DFT results

compound & system & functional & remark & result \\
\hline
H_i in a-In-Ga-O (In:Ga = 1:2) & averaged over samples & HISS & a learned potential made the glass; not checked against measurements & charge transition level ε(+1/-1) below the CBM using the lowest-energy site of each charge state (-1 state restricted to the hydride) -0.38 eV; depth of the thermodynamic transition level ε(+1/-1) below the CBM, using the most stable site for each charge -0.17 eV \\
CH3NH* dissociation to CH3N* + H* on Ni-terminated δ-Ni2Si(100) (cell axes ordered b < a < c) & - & r2SCAN+rVV10//rev-vdW-DF2 & the same calculation in rev-vdW-DF2 missed its lab check & intrinsic activation energy of the surface step, from the adsorbed reactant 1.52 eV \\